Computed values

| Formula | Symmetry | Method | K0 [GPa] |
|---|---|---|---|
| monoclinic La2Ir2AlGa2 | Cm, #8 | PBEsol | 108 |
| monoclinic Ba2AlGa3Se8 | Pm, #6 | PET-MAD-S 1.6 (machine-learned potential) | 30 |
| monoclinic In5GaSe3S3 | Cm, #8 | MACE-MPA-0+D3(BJ) (machine-learned potential) | 29 |
| orthorhombic La4Lu2IrTe2 | Amm2, #38 | PBEsol | 58 |